Simulation summary

## ZnAl6SnN8 (Pm), O substituting for N (site 4 of 6), 1 in 16
GGA-PBE results
total spin moment m$_s$ of the cell: 0.923 μ_B
maximum local spin moment: 0.239 μ_B